Calculated properties

1. AsB3O6 (C2): PBEsol hole mass (harmonic mean over directions) 3.175 m_e
2. VLaAs2Cl2 (Pm): PBE (remark: doubtful) hole mass (harmonic mean over directions) 1.047 m_e
3. ordered K0.5Li0.5HS (P-4m2): PBE+D3(BJ) (remark: doubtful) hole mass (harmonic mean over directions) 1.141 m_e
4. wurtzite magnesium telluride, (0001) biaxial strain, ε = -1.5%: PBE hole mass (harmonic mean over directions) 0.479 m_e, energy relative to the unstrained cell 3.071 meV/atom, mean in-plane stress, positive in tension -0.946 GPa
5. SrSi6N8 (Imm2): PBEsol (remark: doubtful) hole mass (harmonic mean over directions) 1.530 m_e
6. tetragonal strontium bismuth tantalate, (001) biaxial strain, ε = -2%: PBEsol hole mass (harmonic mean over directions) 1.602 m_e, energy relative to the unstrained cell 12.44 meV/atom, mean in-plane stress, positive in tension -7.401 GPa
7. Zn3CaO4 (Pm): PBE hole mass (harmonic mean over directions) 0.752 m_e
8. h-BN (P63/mmc), +2% biaxial strain in the (0001) plane: rev-vdW-DF2 (remark: doubtful) hole mass (harmonic mean over directions) 0.965 m_e
9. ordered AlP0.5Sb0.375As0.125 (R3m): PBEsol hole mass (harmonic mean over directions) 0.234 m_e
10. sphalerite-type cadmium selenide: r2SCAN hole mass (harmonic mean over directions) 0.228 m_e, melting point 1351 K [measured: CdSe (P63mc): hole mass 0.6 m_e (density-of-states); CdSe (hexagonal, P63mc): melting point 1264 °C, or 1537 K]
11. PbSi5C6 (P3m1): GFN1-xTB (tight binding) hole mass (harmonic mean over directions) 1.546 m_e, shear modulus (Hill average) 116.4 GPa, Young's modulus (Hill average) 288.4 GPa, elastic constant C11 355.9 GPa, elastic constant C12 112.6 GPa
12. ordered Sn0.5Ge0.5O2 (P2/c), (001) biaxial strain, ε = +2%: SCAN (remark: doubtful) hole mass (harmonic mean over directions) 3.106 m_e
13. ordered Hf0.25Ti0.75O2 (C222), [100] axis strained by +2.25%, remaining dimensions unchanged: SCAN (remark: doubtful) hole mass (harmonic mean over directions) 2.296 m_e
14. H2SeO4 (P212121), +0.5% uniaxial strain along [010]: LDA (remark: doubtful) hole mass (harmonic mean over directions) 4.386 m_e
15. Zn3Pb3S5Se (P3m1), using the Hg3Zn3S5Se cell parameters: LDA hole mass (harmonic mean over directions) 0.811 m_e
16. NbYMg4O8 (I-4): PBE hole mass (harmonic mean over directions) 3.917 m_e
17. soda niter (sodium nitrate), +1.5% biaxial (11-20) strain at constant perpendicular cell length: PBE (remark: doubtful) hole mass (harmonic mean over directions) 7.284 m_e
18. InF3 (Pm-3m), -1% biaxial strain in the (110) plane: PBE (remark: doubtful) hole mass (harmonic mean over directions) 3.140 m_e
19. Pb2Lu2O7 (C2/m): PBEsol (remark: doubtful) hole mass (harmonic mean over directions) 3.414 m_e
20. Sn3Cd3Cu2O8 (C2): LDA hole mass (harmonic mean over directions) 1.113 m_e
21. ordered In0.2Ga0.4Al0.4Sb (Imm2): PBE+D3(BJ) hole mass (harmonic mean over directions) 0.070 m_e
22. Al2GaAs3 (I-4m2), [001] axis strained by +2%, remaining dimensions unchanged: PBEsol hole mass (harmonic mean over directions) 0.165 m_e, energy relative to the unstrained cell 2.936 meV/atom, uniaxial stress, positive in tension 2.123 GPa
23. Sb6Se2Te7 (C2/m): rSCAN hole mass (harmonic mean over directions) 0.112 m_e
24. MgZn4O5 (R3m): PBE+D3(BJ) hole mass (harmonic mean over directions) 0.547 m_e
25. Sr2ZrHfO6 (Amm2): PBE (remark: doubtful) hole mass (harmonic mean over directions) 1.361 m_e
26. PtHfS4 (P2/m): PBE+D3(BJ) hole mass (harmonic mean over directions) 0.579 m_e, shear modulus (Hill average) 25.09 GPa, Young's modulus (Hill average) 62.49 GPa, Poisson's ratio (Hill average) 0.245
27. alpha-magnesium sulfate, uniaxially strained by -1.5% along [010]: PBEsol (remark: doubtful) hole mass (harmonic mean over directions) 2.060 m_e
28. thallium hexachlorostannate (Fm-3m): r2SCAN (remark: doubtful) hole mass (harmonic mean over directions) 1.585 m_e
29. InGaAlP3 (P3m1): r2SCAN hole mass (harmonic mean over directions) 0.285 m_e
30. WTiLi2O6 (P4/m): PBEsol (remark: doubtful) hole mass (harmonic mean over directions) 1.838 m_e
31. HgBaGeSe4 (Ama2): PBE hole mass (harmonic mean over directions) 0.806 m_e
32. Ta2HfCaO8 (P2), uniaxially strained by -2.4% along [001]: PBE (remark: doubtful) hole mass (harmonic mean over directions) 2.443 m_e